{"compound": "CaMnFeGe2", "space_group": "P4/nmm, tetragonal", "system": "(102) facet", "method": "r2SCAN", "surface formation energy [J m⁻²]": 1.14}
{"compound": "Y2CoSn6", "space_group": "Cmmm", "system": "(010) surface, no spin", "method": "r2SCAN", "surface formation energy [J m⁻²]": 0.89}
{"compound": "Pb5Hf5O14", "space_group": "P1", "system": "(010) surface", "method": "r²SCAN+U+rVV10", "remark": "may be polar", "surface formation energy [J m⁻²]": 1.42}
{"compound": "CuAl7Ti8N16", "space_group": "P-1, triclinic", "system": "(031) facet", "method": "PBEsol", "surface formation energy [J m⁻²]": 1.39}
{"compound": "SrRh2As2", "space_group": "I4/mmm", "system": "(105) surface", "method": "r2SCAN", "surface formation energy [J m⁻²]": 0.72}
{"compound": "Cs2HgF4", "space_group": "I4/mmm, tetragonal", "system": "(001) facet", "method": "r²SCAN+rVV10", "surface formation energy [J m⁻²]": 0.23}
{"compound": "KNa3Li12Si4O16", "space_group": "I4/m", "system": "(001) surface", "method": "r2SCAN", "surface formation energy [J m⁻²]": 0.81}
{"compound": "tetragonal GeS2", "space_group": "I-42d, tetragonal", "system": "(101) facet", "method": "r²SCAN+rVV10", "surface formation energy [J m⁻²]": 0.69}